With DFT (PBEsol), we obtain for randomly placed P atoms on Al sites in RuAl in Pm-3m (6.1 per 100 lattice sites, or 12% of the Al sites) a typical distance from P to the nearest P of 3.81 Å, a typical distance from P to the nearest Al of 2.95 Å, a typical distance from P to the nearest Ru of 2.42 Å, a typical distance from Al to the nearest Al of 2.90 Å, a typical distance from Al to the nearest Ru of 2.54 Å and a typical distance from Ru to the nearest Ru of 2.87 Å.